With HSE06 hybrid DFT, we obtain for a neutral Se interstitial in Pb8Se3Te5 (P2/m) (32-atom cell, from the pure elements) (remark: doubtful: it includes the strain energy of another functional's geometry) a formation energy of 1.55 eV.
With rev-vdW-DF2, we obtain for Hg substituting for Ga (Hg$_{Ga}$) in GaIn$_{3}$Se$_{4}$ (Pmm2) (sublattice concentration 1/4) (remark: doubtful: the moment doesn't fit the electron count, so bands are partly filled on this k-mesh) a net spin moment of the cell of 0.547 μB and a largest spin moment on one atom of 0.031 μB.
Calculations on Zn$_{4}$Mg$_{4}$S$_{5}$Te$_{3}$ (P3m1) with r2SCAN meta-GGA yield a lattice constant a of 4.099 Å and a lattice constant c of 27.06 Å.
With r2SCAN meta-GGA, we obtain for Sc substituting for Zn (Sc$_{Zn}$) in chalcopyrite zinc tin arsenide (Sc doping level: 25%) a lattice constant a of 5.953 Å, a lattice constant c of 11.93 Å, a mean distance from the doped site to its 4 nearest neighbours of 2.625 Å and a change in volume per atom of 4.482 %.